Simulation summary

Calculations on ordered Sc0.6In0.2Ga0.2N (Imm2) with DFT (LDA) yield a calculated direct band gap of 1.040 eV.